Simulation summary

| compound | symmetry | case | functional | result |
|---|---|---|---|---|
| Al7BN8 | Cm, No. 8 | zirconium dopant on an aluminum site, alloy with ordered site occupancy, 4b crystallographic site with 4 adjacent nitrogen atoms, 1.90 Å away on average | DD-RSH-CAM | distance from the Zr atom to its nearest neighbour, N (charge -3) 2.06 Å; displacement of the Zr atom from the lattice site (charge -3) 0.16 Å |
| α-Si3N4 | P31c, No. 159 | zirconium dopant on a silicon site, 6c Wyckoff site, 4 N neighbors, mean distance 1.74 Å | r2SCAN meta-GGA | distance from the Zr atom to its nearest neighbour, N (charge 0) 1.99 Å; displacement of the Zr atom from the lattice site (charge 0) 0.15 Å; distance from the Zr atom to its nearest neighbour, N (charge -1) 2.01 Å; displacement of the Zr atom from the lattice site (charge -1) 0.30 Å; distance from the Zr atom to its nearest neighbour, N (charge -3) 2.08 Å; displacement of the Zr atom from the lattice site (charge -3) 0.32 Å |